At the PBEsol level, Si: the Si(001) surface with 2 N, 1 O and 1 H added, and 1 Si removed, structure 9ae850 shows an energy referenced to the starting point of -0.02 eV.